Computed values

Crystal; Space group; Case; Method; Remark; Smallest-magnitude principal value of the ¹⁷⁷Hf hyperfine tensor [MHz]; ¹⁷⁷Hf principal hyperfine coupling constant (middle by magnitude) [MHz]; Principal component of A(¹⁷⁷Hf) with the largest absolute value [MHz]
HfO2; Pca21; Ti on Hf's site next to interstitial H, charge -2, spin 1/2, about C1 symmetry, nucleus: Hf with 7 O at 2.05 to 2.29 Å, 3.39 Å from the atom with the most spin; HSE06; "hardly checked against measurements for such a metal; the electron may be partly the host's own; the isotropic part lacks core polarization"; 5.35; 5.71; 6.20